We ran PBEsol on the band of the rock of CH3 bonded to Si (the highest in wavenumber of 3 such; 3 modes per cell) at the reacting site before the step O-SiMe3* + BCl3 → O-BCl2* + SiMe3Cl (earlier: SiMe3(NMe2) binds at O-H and loses NMe2 as HNMe2) on α-cristobalite SiO2(101) with 4.9 single silanols per nm² (1.6 nm² cell) (remark: not checked against measurements; rough, from few k-points) and found that its in-plane infrared intensity Ix + Iy per cell is 390 km/mol.